DFT results

Task: estimate the DFT (PBEsol) result for the face-centered cubic lithium metal(001) surface (6.5 Å thin film).
Answer: density of states within about 0.2 eV of the Fermi level 0.602 states/eV per atom

Q: What does DFT (PBE) give for the (11-20) surface of TiTaSi2 (P-6m2) (4.4 Å film)?
A: The density of states within about 0.2 eV of the Fermi level is 0.877 states/eV per atom.

Q: What does r2SCAN+D3(BJ) give for the tetragonal SrAg$_{2}$Si$_{2}$(100) surface (I4/mmm) (8.8 Å thin film) (remark: doubtful)?
A: The density of states within about 0.2 eV of the Fermi level is 0.397 states/eV per atom.

Task: estimate the DFT-LDA result for the trigonal Co$_{2}$NiSi$_{6}$(11$\bar{2}$0) surface (P$\bar{3}$m1) (7.5 Å thin film).
Answer: density of states within about 0.2 eV of the Fermi level 0.533 states/eV per atom